* WTiO4 (space group Pnc2): GGA-PBE calculated VBM–CBM gap 0.00 eV
* HfZrGe2O8 (space group C2/m), +1% [010] uniaxial strain: GW (G0W0 from PBE) calculated VBM–CBM gap 2.89 eV
* ordered Sc0.5Ga0.5N (space group P3m1): HSE calculated VBM–CBM gap 3.29 eV
* ordered Ge0.75Si0.25O2 (space group C2/m), -1.6% [001] uniaxial strain: GGA-PBEsol calculated VBM–CBM gap 2.18 eV
* Ca2Sc2CAs2 (space group P-6m2), +1.2% [0001] uniaxial strain: HSE calculated VBM–CBM gap 0.00 eV
* LiInHf2O6 (space group R3), +1% [0001] uniaxial strain: PBE0@PBE calculated VBM–CBM gap 6.50 eV
* Zn4GeSi3N8 (space group P-4): PBE0@PBE calculated VBM–CBM gap 5.13 eV
* SnGe2O6 (space group C2/c), +1% biaxial strain in the (001) plane, other dimensions held: LDA calculated VBM–CBM gap 2.11 eV
* Be3CdO4 (space group Amm2): PBE+U calculated VBM–CBM gap 2.25 eV
* Mo2SSe2Te (space group P3m1): GW (G0W0 from LDA) (remark: doubtful) calculated VBM–CBM gap 0.80 eV
* Cd2STe (space group R-3m): WC calculated VBM–CBM gap 0.00 eV
* HfCoGa5 (space group P4/mmm), +0.5% (001) biaxial strain: PW91 calculated VBM–CBM gap 0.00 eV
* molybdic anhydride (space group Cmcm), -1.2% [001] uniaxial strain: LDA calculated VBM–CBM gap 0.00 eV; vs expt.: unstrained MoO3 (Pnma): band gap 2.9 eV
* Zr2Rh2BiSb (space group R3m), +1.5% [0001] uniaxial strain: PW91 calculated VBM–CBM gap 0.98 eV
* CuAu-ordered GaInP2 (space group P-4m2), +2.4% biaxial strain in the (001) plane, other dimensions held: HSE06@PBE calculated VBM–CBM gap 1.45 eV; vs expt.: GaInP2 (phase not stated): band gap 1.83 eV (p-type)
* ordered CdS0.1Se0.9 (space group Cm), strained +1.5% in shear between [010] and [100]: HSE06@PBE calculated VBM–CBM gap 1.40 eV